First-principles data

Formula  System  Method  Remark  Result
Al substituting for Ni at the coincidence interface of NiAl(110) with Si-terminated 3C-SiC(111)  one antisite atom per 1.16 nm², matched at 10:14 surface cells, rotated by 10.9°, SiC strained by 1.4% and -0.6%  r²SCAN  this method missed its lab check; an idealized interface, with no sites tried inside the SiC; a lower, rearranged form isn't counted; a lower, rearranged form on a fracture surface isn't counted  Rice–Wang ΔW_sep per antisite atom, antisite on the NiAl fracture surface (negative = embrittling) -0.55 eV; ΔW_sep, antisite on the NiAl fracture surface, per unit area -0.08 J/m²
aqueous cleavage of the B-N bond of B(NH2)(OH)-NHB(NH2)2 (a cluster model of boron nitride) by HF2⁻  3 further explicit waters, etchant at 1 mol/L, associative path  ωB97M-V/SMD//B3LYP-D4  this method missed its lab check  contribution of the gas-phase electronic energy to Δ‡G at T = 25 °C 38.5 kJ/mol; contribution of implicit solvation to the free energy of activation at 25 °C -63.3 kJ/mol; ZPE contribution to ΔG‡ at 25 °C 21.6 kJ/mol; thermal enthalpy contribution to ΔG‡ at 25 °C -3.5 kJ/mol; entropy term (-TΔS) of the free energy barrier at 25 °C 59.7 kJ/mol
Si(111), with one H on each top Si atom  etch step (*Si)3Si• + NF3(g) → (*Si)3SiF + NF2(g) (the dangling bond taking F from NF3), 1.15 nm² cell  HSE06-D3(BJ)//r2SCAN+rVV10  this method missed its lab check on barriers; semilocal DFT tends to lower or remove radicals' barriers  activation barrier relative to the adsorbed reactants 0.29 eV; E(TS) − E(separated reactants) 0.17 eV; transition-state energy relative to the adsorbed products 3.46 eV; largest forward energy span between any two states of the reaction profile, including desorption 0.29 eV
unpassivated AlN(10-10) surface  etch step *NH2 + *NH → *N + NH3(g) (NH3 forming from NH2 and a neighbouring NH; once the site has reacted with 3 HCl), 0.93 nm² cell  ωB97M-V//r2SCAN+rVV10  not checked against measurements; the initial surface may have a lower form  activation energy 3.34 eV; E_TS − E_products(ads) 0.50 eV
GaN  point defect As_Ga, charge +1, spin 1/2, about C3v symmetry, nucleus: Ga with 4 N at 1.93 to 2.01 Å, 3.86 Å from the atom with the most spin, mean of 6 alike  r2SCAN on HSE06 geometries  this charge is never the stable one; the isotropic part lacks core polarization; in a test radical the isotropic part was over 25% off the all-electron value  gallium-69 contact hyperfine constant -9.51 MHz; anisotropic part (A∥ − a_iso)/2 of the ⁶⁹Ga hyperfine interaction 0.45 MHz
amorphous In-Ga-Zn oxide (In:Ga:Zn = 5:1:3)  Zn atom (bonded to 4 O; 3.87 Å from the defect) at an O vacancy holding one H (charge +1; as H on metal; the missing O was bonded to 2 In and 1 Zn; nearest metals In at 2.1 Å, In at 2.1 Å, Zn at 2.2 Å, In at 3.2 Å and Zn at 3.2 Å)  r²SCAN  not checked against measurements; a learned potential made the glass; without the cell's charged background, about 0.2 eV higher per unit of positive charge; with the core hole its sign may differ  initial-state Zn 1s core-level binding energy shift relative to the Zn average in the defect-free film 0.31 eV; Zn 1s BE shift (initial state only, same atom, defective minus pristine) 0.07 eV
gaseous HfCl2I⁻  singlet, anion of: dichloroiodohafnium  r2SCAN-D4//ωB97X-D3(BJ)  -  relative electronic energy of the triplet (singlet = 0) 0.03 eV
(2×2) phase of fcc-site O on Ir(111) at 1/4 ML coverage  N atom (bonded to 2 C and Sn; one of 2 alike) of intact adsorbed Sn(NMe2)4, coverage 0.98 per nm²  r2SCAN on r2SCAN+rVV10 geometries  partly dissociated, with a bond stretched by over 18%  N Bader charge (ground state) -1.28 e; Q_Bader of N (final state, incl. core-hole charge) -1.18 e; number of electrons gained by the adsorbate on core-hole formation from Bader analysis, which overestimates the charge transfer 0.65; initial-state N 1s CLS range over like atoms (max − min) 0.21 eV